We ran PBEsol on BaCdGaGe2 (I-4m2) and found that its Drude plasma energy (mean over directions) is 4.171 eV, its Drude plasma energy (in the basal plane) is 4.260 eV, its Drude plasma energy (along c) is 3.987 eV, its resistivity times mean free path, ρλ (mean over directions) is 16.77 10⁻¹⁶ Ω m², its resistivity times mean free path, ρλ (in the basal plane) is 19.46 10⁻¹⁶ Ω m² and its resistivity times mean free path, ρλ (along c) is 13.15 10⁻¹⁶ Ω m². We ran r²SCAN on Au2Pd2In (C2/m) (remark: doubtful) and found that its Drude plasma energy (mean over directions) is 7.371 eV. We ran PBEsol on the Ti-Zr-V compound TiZr<sub>2</sub>V (#216) (remark: doubtful) and found that its Drude plasma energy (mean over directions) is 5.267 eV and its resistivity times mean free path, ρλ (mean over directions) is 6.353 10⁻¹⁶ Ω m². We ran PBEsol on the lanthanum ruthenium germanide LaRuGe<sub>2</sub> (#166) (on the lattice of LaNiGe2) (remark: doubtful) and found that its Drude plasma energy (mean over directions) is 4.284 eV, its Drude plasma energy (in the basal plane) is 5.001 eV and its Drude plasma energy (along c) is 2.243 eV. We ran PBEsol on the magnesium scandium indium nitride MgSc<sub>2</sub>InN (#123) (remark: doubtful) and found that its Drude plasma energy (mean over directions) is 1.501 eV, its Drude plasma energy (along c) is 1.308 eV and its resistivity times mean free path, ρλ (along c) is 158.2 10⁻¹⁶ Ω m². We ran r²SCAN on Sc3Pd2Cu (P4/mmm) and found that its Drude plasma energy (mean over directions) is 5.598 eV, its Drude plasma energy (in the basal plane) is 5.993 eV, its Drude plasma energy (along c) is 4.710 eV, its resistivity times mean free path, ρλ (mean over directions) is 9.440 10⁻¹⁶ Ω m², its resistivity times mean free path, ρλ (in the basal plane) is 8.313 10⁻¹⁶ Ω m² and its resistivity times mean free path, ρλ (along c) is 12.95 10⁻¹⁶ Ω m². When the magnesium gallium nitride Mg<sub>3</sub>GaN (#221) is calculated with PBEsol, the Drude plasma energy (mean over directions) is 4.842 eV, the resistivity times mean free path, ρλ (mean over directions) is 15.10 10⁻¹⁶ Ω m², the Poisson's ratio (Hill average) is 0.216, the longitudinal speed of sound in a polycrystal is 6.652 km/s, the transverse speed of sound in a polycrystal is 4.003 km/s and the elastic Debye temperature is 528.8 K. We ran r²SCAN on the Mo-Rh-Al compound MoRh<sub>2</sub>Al (#123) and found that its Drude plasma energy (mean over directions) is 5.249 eV, its Drude plasma energy (in the basal plane) is 5.380 eV, its Drude plasma energy (along c) is 4.975 eV, its resistivity times mean free path, ρλ (mean over directions) is 13.55 10⁻¹⁶ Ω m², its resistivity times mean free path, ρλ (in the basal plane) is 12.75 10⁻¹⁶ Ω m² and its resistivity times mean free path, ρλ (along c) is 15.50 10⁻¹⁶ Ω m².